First-principles data

AM05 run on orthorhombic Cu2ZnGeS4 in Ama2, no. 40 finished: DOS near EF (about ±0.4 eV) = 0.310 states/eV per atom
DFT-PBEsol run on tetragonal RbAlHf2O6 in P4/mmm, no. 123 finished: theoretical minimum direct band gap = 2.517 eV
DFT-PBEsol run on NiCu3Al in I4mm (remark: doubtful: the cell is unstable against strain in DFT) finished: C11 = 151.0 GPa, C12 = 190.0 GPa, C13 = 143.4 GPa, C33 = 213.0 GPa, C44 = 112.4 GPa
DFT-PBEsol run on MnCo3Ni12 in P4/mmm finished: magnetic moment per atom = 1.0 μ_B/atom
DFT-PBEsol run on cubic NbCoSi in F-43m, no. 216 finished: formation energy per atom = -0.7 eV per atom
r²SCAN+SOC run on tetragonal Ba2Ga3Al4Ge in P-4m2, no. 115 finished: DOS near EF (about ±0.2 eV) = 0.200 states/eV per atom
HISS run on orthorhombic ZrCoSi in Pnma, no. 62, -3% biaxial strain in the (100) plane finished: volume per atom = 14 Å3/atom
mBEEF run on spinel MgV2O4 in Fd-3m, no. 227 (remark: not the ground state; doubtful: it includes the strain energy of another functional's geometry) finished: formation energy per atom = -2.8 eV per atom